Computed values

According to r2SCAN+rVV10, C6H4CuN4O2 (P212121) has an electrons per atom (filled shells, N 2p) of 3.3, a band centre from the valence band top (filled shells, N 2p) of -4.95 eV, an electrons per atom (filled shells, H 1s) of 0.7 and a band centre from the valence band top (filled shells, H 1s) of -6.32 eV.
At the r²SCAN level, intermetallic ScCuGa (No. 189) shows an electrons per atom (filled shells, Ga 4p) of 2.7 and a band centre from the Fermi level (filled shells, Ga 4p) of -2.81 eV.
At the r²SCAN level, Hf2VPtN (P4/mmm) shows an electrons per atom (filled shells, N 2p) of 4.1 and a band centre from the Fermi level (filled shells, N 2p) of -5.69 eV.
At the r2SCAN+U level, the barium lutetium manganese oxide Ba₄LuMn₃O₁₂ (No. 166) shows an electrons per atom (filled shells, Ba 5p) of 5.9, a band centre from the Fermi level (filled shells, Ba 5p) of -10.53 eV, an electrons per atom (filled shells, Lu 5d) of 1.4, a band centre from the Fermi level (filled shells, Lu 5d) of -2.67 eV, an electrons per atom (filled shells, Lu 4f) of 13.9 and a band centre from the Fermi level (filled shells, Lu 4f) of -1.84 eV.
At the r²SCAN level, the gold gallium oxide AuGaO₂ (No. 194) shows an electrons per atom (filled shells, O 2p) of 4.9 and a band centre from the valence band top (filled shells, O 2p) of -5.18 eV.
At the r²SCAN level, intermetallic Fe₄Pt (No. 87) shows an electrons per atom (filled shells, Fe 3d) of 6.7, a band centre from the Fermi level (filled shells, Fe 3d) of -2.81 eV, an electrons per atom (filled shells, Pt 5d) of 9.0 and a band centre from the Fermi level (filled shells, Pt 5d) of -4.34 eV.
According to r²SCAN, the chromium gold gallium carbide Cr₄AuGaC₂ (No. 187) has an electrons per atom (filled shells, Ga 4p) of 2.2, a band centre from the Fermi level (filled shells, Ga 4p) of -3.36 eV, an electrons per atom (filled shells, C 2p) of 3.3 and a band centre from the Fermi level (filled shells, C 2p) of -4.52 eV.
According to r²SCAN, FeCoZnGe (I-4m2) has an electrons per atom (filled shells, Fe 3d) of 7.0, a band centre from the Fermi level (filled shells, Fe 3d) of -2.68 eV, an electrons per atom (filled shells, Co 3d) of 8.1, a band centre from the Fermi level (filled shells, Co 3d) of -1.90 eV, an electrons per atom (filled shells, Zn 3d) of 9.9 and a band centre from the Fermi level (filled shells, Zn 3d) of -7.97 eV.